HSE06, corrected for spin-orbit coupling run on Re4Si7 (space group Cm) finished: calculated bandgap = 0.30 eV; vs lab value: ReSi1.75 (alloy, triclinic, P1): band gap 0.15 eV (298 K, indirect, optical measurements)